Computed values

With DFT-PBEsol, we obtain for ScAg2 [I4/mmm, #139] a C13 of 74.78 GPa, a C33 of 182.9 GPa, a C44 of 55.67 GPa and a ν_H of 0.328.